First-principles data

## arsenic selenide [C2/m], W_As defect, 4i site, CN = 6 (Se), mean d = 2.68 Å
DD-RSH-CAM results
remark: spin-orbit coupling matters here, and is left out; less sure for a partly filled d or f shell; this method missed its lab check
(+1/-1) thermodynamic transition level above the valence band edge: 0.77 eV
(+1/-1) thermodynamic transition level below the conduction band edge: 0.17 eV

## the product complex of the gas-phase ligand exchange NbI5 + AlH(CH3)2 → NbHI4 + Al(CH3)2I, singlet
PW6B95-D3(BJ)//ωB97X-D3(BJ) results
remark: not checked against measurements
H_rel (298 K, separated reactants as zero): -141.2 kJ mol⁻¹

## perovskite SrTiO3 with 3 La for Sr and 3 Al for Ti in 8 formula units, one quasi-random cell, stress-free, space group P1
r2SCAN+rVV10 results
remark: not checked against measurements
relative contribution of O orbitals to the VB edge: 0.96
titanium character of the conduction-band-edge states: 0.96

## F on O's site in amorphous In-Ga-Zn oxide (In:Ga:Zn = 3:1:1), at an O site originally bonded to Ga at 2.00 Å, In at 2.19 Å, In at 2.32 Å, In at 2.34 Å
DD-PBE0 results
remark: a learned potential made the glass; not checked against measurements; one site in one model
energy of the oxygen vacancy filling reaction with half a molecule of F2 (defect charge 0 unfilled and +1 filled, Fermi level at the conduction band minimum, negative if favoured): -5.18 eV
energy of the oxygen vacancy filling reaction with half a molecule of F2 (defect charge +2 unfilled and +1 filled, Fermi level at the conduction band minimum, negative if favoured): -5.09 eV

## CuAu-I ordered InGaAs2 [P-4m2], vacancy of In, net spin 1 μB at charge 0 and 2 μB at charge -1
HSE06 + one-dimensional multiphonon theory results
remark: a lower electronic state was found; such values missed their lab check badly, and real capture can be far faster
direct nonradiative multiphonon electron capture cross section at T = 300 K, initial charge state 0: 3.9e-18 cm²
direct nonradiative multiphonon electron capture cross section at T = 150 K, initial charge state 0: 3.1e-18 cm²
direct nonradiative multiphonon electron capture cross section at T = 450 K, initial charge state 0: 3.5e-18 cm²
electron capture coefficient Cn at 300 K by direct multiphonon capture, initial charge state 0: 2.3e-10 cm³/s
thermal activation energy of σn near 300 K, electron capture at q = 0: 0.00 eV

## reaction [WO2(H3SiO4)(OH)(H2O)2] ⇌ [WO3(H3SiO4)]⁻ + 2 H2O + H⁺ in aqueous solution, ligand, in any protonation state: silicate
ωB97M-V/SMD//B3LYP-D4 with no outer waters and a literature proton hydration energy results
remark: this method missed its lab check; the method's mean absolute error on like measurements is 4.1 log units
negative base-10 logarithm of the acid dissociation constant at 25 °C: 0.3
standard free energy of reaction (ΔG°_r, 25 °C): 2.0 kJ mol⁻¹

## elementary step CHCHCHCHCC* + * → CCHCHCHCC* + H* on Cu(111)
RPBE//rev-vdW-DF2 results
Ea from the adsorbed reactant: 0.78 eV

## amorphous SiO2 between W(110) electrodes with 1.8 more O per nm², O atom (bonded to 1 Si at 1.67 Å and 1 W at 1.91 Å with an angle of 103°; 2.1 Å into the amorphous SiO2 from the electrode's outer plane) in a stack
r²SCAN results
remark: one small model of the interface; the stack has a lower, rebuilt form
ground-state Bader charge of O: -1.38 e
electron gain on the core-hole atom in bands within about 1 eV of the Fermi level: -0.04

## gas-phase reaction SiCl3(CH2CH2CH3) + HOSiH2OSiH2OH → SiCl2(CH2CH2CH3)(OSiH2OSiH2OH) + HCl, second reactant: a molecular model of a pair of neighbouring silanols; surface modeled: silica
PW6B95-D3(BJ)//ωB97X-D3(BJ) results
remark: not checked against measurements
ΔH_rxn at 298 K: -44.9 kJ mol⁻¹

## Pca21-phase ZrO2 doped with 6.25% Al and 3.12% Ge (cation-site basis) and containing 1.56% compensating O vacancies (O-site basis), unstressed, disorder represented by a single Zr29Al2GeO63 quasirandom cell
r²SCAN results
remark: not checked against measurements; the polar phase is strongly distorted
a: 5.285 Å
unit-cell edge b: 5.034 Å
unit-cell dimension along the c axis: 5.077 Å

## single Rh adatom at an Si-substituted B-type step of Rh(111), with every second edge atom replaced by Si
transition-state theory on RPBE with PBEsol's prefactor results
remark: the same calculation in r2SCAN+rVV10 missed its lab check on barriers; the added element's arrangement is assumed
hopping rate per path for step descent at 25 °C: 5e+07 s⁻¹
hopping rate per path for step descent at 100 °C: 4.2e+08 s⁻¹
hopping rate per path for step descent at 250 °C: 4.6e+09 s⁻¹
hopping rate per path for step descent at 400 °C: 1.8e+10 s⁻¹

## first transition state in the aqueous cleavage of the Si-Si bond of Si(SiH3)F2-SiH3 (a cluster model of silicon) by two HF, 3 further explicit waters, etchant at 1 mol/L, its parts already together, associative path; at this point: Si-F forms
ωB97M-V/SMD//B3LYP-D4 results
Si-Si Wiberg bond order (bond to the leaving group): 0.94
IAO net charge q(Si) of the central atom: 1.17 e
charge of the departing Si atom in the intrinsic atomic orbital basis: 0.35 e
forming-bond Si–F Wiberg index: 0.17

## elementary step CH2CHCHCH* + * → CHCHCHCH* + H* on Ru(0001)
harmonic transition-state theory on RPBE//rev-vdW-DF2 results
log10 k_fwd (s⁻¹) at 200 °C: 9.0
log10 k_fwd (s⁻¹) at 300 °C: 9.6
log10 k_fwd (s⁻¹) at 400 °C: 10.0
log10 of the reverse reaction rate per site in s⁻¹ at unit coverages and 300 °C: 6.1

## RuAl(110) (clean surface), surface Ru atom (bonded to 6 Al and 4 Ru, and to Zn of the adsorbate; level with the adsorbate-free surface's top heavy atom; one of 2 alike) beside reacted ZnMe2 (split into CH3Zn (on Ru) and CH3 (on Al and Ru)), adsorbate coverage of 1.00 per nm²
PBEsol ΔSCF on r2SCAN+rVV10 geometries results
remark: its lab check passed, but had no case like this; other products may be lower
EB(Ru 3d5/2) − EB(substrate Ru 3d5/2): -0.09 eV

## the first transition state in the aqueous cleavage of the Ge-O bond of Ge(OH)3-OSiH3 (a cluster model of SiGe's oxide) by HF2⁻ with NH4⁺, 3 further explicit waters, etchant at 1 mol/L, its parts already together, associative path; at this point: Ge-F forms
ωB97M-V/SMD//B3LYP-D4 results
Ge-O Wiberg bond order (bond to the leaving group): 0.67
IAO net charge q(Ge) of the central atom: 1.76 e
charge of the departing O atom in the intrinsic atomic orbital basis: -0.98 e
forming-bond Ge–F Wiberg index: 0.14

## gas-phase oxidative addition IrCp(CO) + CH4 → IrH(CH3)Cp(CO)
PW6B95-D3(BJ)//ωB97X-D3(BJ) results
remark: the same calculation in ωB97M-V missed its lab check on transition metals' reaction enthalpies; strong spin-orbit coupling is left out
ΔH_rxn at 298 K: -148.2 kJ mol⁻¹